* Hf2In2N [R-3m]: DFT (LDA) density of states within about 0.2 eV of the Fermi level 0.386 states/eV per atom
* hexagonal Y3AgAl5 [P-62m]: rSCAN energy of formation -0.56 eV/atom